Computed values

Formula; Space group; System; Method; Remark; Result; experiment
ordered Mg₀.₅Hg₀.₅Se₀.₅Te₀.₅; P3m1; -; PET-OMat-S (machine-learned potential); -; formation energy -0.62 eV/atom; -
Ru₂Co₂NiSi₁₀; R3m; -1.5% strain applied along the [0001] axis; DFT-PBE; -; "lattice constant a 3.825 Å; lattice constant c 48.80 Å; density 5.314 g/cm³; mean distance to the nearest neighbour 2.342 Å; shortest distance from Ni to its first shell of neighbours 2.338 Å; longest distance from Ni to its first shell of neighbours 2.362 Å"; -
Ti₃W₃Al₂C₄; P3m1; -; DFT (r2SCAN); -; density of states within about 0.4 eV of the Fermi level 0.370 states/eV per atom; -
CdCu₃S₄; P3m1; -; PET-OMat-S (machine-learned potential); -; formation energy -0.24 eV/atom; -
TiSn₃S₄Te₄; R3m; (0001) plane strained biaxially by -0.8%; DFT-PBEsol; -; "density of states within about 0.4 eV of the Fermi level 0.395 states/eV per atom; energy relative to the unstrained cell 0.719 meV/atom; mean in-plane stress, positive in tension -0.362 GPa"; -
Hf₄ZrCN₄; R3m; -; DFT-PBE; -; "lattice constant a 3.236 Å; lattice constant c 39.54 Å; density 12.13 g/cm³; mean distance to the nearest neighbour 2.266 Å; shortest distance from Zr to its first shell of neighbours 2.304 Å; longest distance from Zr to its first shell of neighbours 2.357 Å"; -
Ti₂Mo₃Ni; P3m1; -; PET-OMAD-S (machine-learned potential); -; volume 14.9 Å³/atom; -
ScGaO₃; R32; -; MACE-MPA-0 (machine-learned potential); -; "elastic constant C44 68.35 GPa; Poisson's ratio (Hill average) 0.311; longitudinal speed of sound in a polycrystal 7.536 km/s; transverse speed of sound in a polycrystal 3.943 km/s; elastic Debye temperature 590.6 K"; -
TaVCN; P4/mmm; -; PET-OMat-S (machine-learned potential); without LO-TO splitting; highest zone-center phonon frequency 606 cm-1; -
Pb2ZrTiO6; Amm2; -; DFT-PBE; -; volume 14.4 Å³/atom; -
3C-SiC; F-43m; -2.4% uniaxial strain along [001]; DFT-PBEsol; -; "hole mass (harmonic mean over directions) 0.514 m_e; energy relative to the unstrained cell 5.818 meV/atom; uniaxial stress, positive in tension -7.286 GPa"; unstrained SiC (3C, F-43m): hole mass 0.45 m_e
ordered Ge₀.₅Si₀.₅S₂; I-4; +3% strain applied along the [001] axis; PET-OMat-S (machine-learned potential); -; lowest optical phonon at the zone centre (negative if imaginary) 96.24 cm⁻¹; -
Hf₂ZrNbO₈; Pmm2; -; MACE-MPA-0 (machine-learned potential); without LO-TO splitting; highest zone-center phonon frequency 672 cm-1; -
SnGe₂WO₈; Cmm2; -; DFT-PBE; -; density of states within about 0.4 eV of the Fermi level 0.234 states/eV per atom; -
ordered TaMoGe₁.₅Si₂.₅; Amm2; fixed V₂Mo₂Ge₃Si₅ cell; DFT-PBEsol; -; calculated band gap 0.00 eV; -
InGa₂Sb₃; P6₃mc; -; PET-OMat-S (machine-learned potential); -; bulk modulus 40 GPa; -
Ti₂Nb₂VN₅; R3m; (0001) in-plane biaxial strain of +1.5%, no out-of-plane cell relaxation; MACE-MPA-0 (machine-learned potential); -; "energy relative to the unstrained cell 8.012 meV/atom; mean in-plane stress, positive in tension 8.330 GPa"; -
NiHgPb₄; I422; -; SevenNet-0 (machine-learned potential); -; formation energy 0.12 eV/atom; -
Fe₂CoPd; Pmmm; -; DFT-PBE; -; volume 12.7 Å³/atom; -
ordered BaZr₀.₅Ti₀.₅O₃; P4mm; -; rigid-ion Morse (force field); -; volume 13.9 Å³/atom; -
Ge₆SSe₂Te₃; C2/m; under 6 GPa pressure; PET-OMat-S (machine-learned potential); -; volume 22.3 Å³/atom; -
Ti₃MoN₂; Imm2; (001) plane strained biaxially by -3%; PET-OMAD-S (machine-learned potential); -; volume 11.7 Å³/atom; -
LuBiAl₂O₆; Fm-3m; under 9 GPa pressure; DFT-PBEsol; -; "lattice constant a 7.303 Å; density 9.104 g/cm³; mean distance to the nearest neighbour 1.977 Å; shortest distance from Al to its first shell of neighbours 1.826 Å; longest distance from Al to its first shell of neighbours 1.826 Å; change in volume -3.818 %"; -
Cr₄ZrVC₄; C2/m; -; DFT-PBE; -; net magnetic moment 0.08 μB/atom; -